r2SCAN run on amorphous InGaZnO4 generated with a cooling rate of 270 K/ps, In atom (neighbours O at 2.10, 2.15, 2.21, 2.26 and 2.29 Å; H at 1.85 Å; nearest metal In at 3.07 Å; 1.85 Å from the defect) at interstitial H (charge -1; as H on metal; nearest metals In at 1.8 Å, In at 1.9 Å, In at 2.6 Å, Zn at 3.2 Å and In at 3.6 Å) (remark: not checked against measurements; a learned potential made the glass; usually not the lowest form at this charge; without the cell's charged background, about 0.2 eV higher per unit of positive charge; with the core hole its sign may differ) finished: In 1s BE shift (initial state only) vs. mean In BE of the defect-free film = 0.33 eV, change in the atom's initial-state In 1s binding energy on introducing the defect = -0.15 eV
r2SCAN run on amorphous In2O3 (a-In2O3), In atom (bonded to 6 O; 3.99 Å from the defect) at interstitial H (charge -1; as a hydroxyl; nearest metals In at 2.6 Å, In at 2.7 Å, In at 2.8 Å, In at 2.9 Å and In at 3.0 Å) (remark: not checked against measurements; a learned potential made the glass; metals trap two of the electrons, and in HSE06 such forms are almost never as stable as charge +1; includes a lasting rearrangement of the glass; without the cell's charged background, about 0.2 eV higher per unit of positive charge; with the core hole its sign may differ) finished: In 1s BE shift (initial state only) vs. mean In BE of the defect-free film = -0.16 eV, change in the atom's initial-state In 1s binding energy on introducing the defect = -0.44 eV